Computed values

β-Si$_3$N$_4$ (P6$_3$/m, hexagonal), Mg–P complex (Mg$_{\mathrm{Si}}$–P$_{\mathrm{Si}}$), charge 0, spin 1/2, about C1 symmetry, nucleus: P with 4 N at 1.57 to 1.69 Å, part of the defect, 3.56 Å from the atom with the most spin by PBEsol on HSE06 geometries (remark: the isotropic part lacks core polarization; in a test radical the isotropic part was over 25% off the all-electron value) → isotropic ³¹P hyperfine coupling a -4.09 MHz, axial ³¹P hyperfine coupling b (A∥ = a + 2b) 0.71 MHz
Ga1 P1, Si–Te complex (Si$_{\mathrm{Ga}}$–Te$_{\mathrm{P}}$), charge +1, spin 1/2, about C3v symmetry, nucleus: P with 4 Ga at 2.36 to 2.37 Å, 5.88 Å from the atom with the most spin, mean of 6 alike by HSE06 (remark: this charge is never the stable one; rough, as it's sensitive to the k-mesh; the isotropic part lacks core polarization) → isotropic ³¹P hyperfine coupling a 16.2 MHz, axial ³¹P hyperfine coupling b (A∥ = a + 2b) 0.99 MHz
sinoite (Si$_2$N$_2$O), C–P complex (C$_{\mathrm{N}}$–P$_{\mathrm{Si}}$), charge +1, spin 1/2, about C1 symmetry, nucleus: P with 1 O at 1.56 Å, 2 N at 1.63 to 1.65 Å and 1 C at 1.73 Å, part of the defect, 1.73 Å from the atom with the most spin by DD-PBE0 on HSE06 geometries (remark: the isotropic part lacks core polarization) → isotropic ³¹P hyperfine coupling a -86.9 MHz, axial ³¹P hyperfine coupling b (A∥ = a + 2b) 3.98 MHz
4H-SiC, P–P complex (P$_{\mathrm{C}}$–P$_{\mathrm{Si}}$), 4H polytype, charge +1, spin 1/2, on the hexagonal site of C and the quasi-cubic site of Si, about Cs symmetry, nucleus: P with 3 C at 1.79 to 1.80 Å and 1 P at 2.20 Å, part of the defect and with the most spin by HSE06 (remark: this charge is never the stable one; the isotropic part lacks core polarization) → isotropic ³¹P hyperfine coupling a 115 MHz, axial ³¹P hyperfine coupling b (A∥ = a + 2b) 89.9 MHz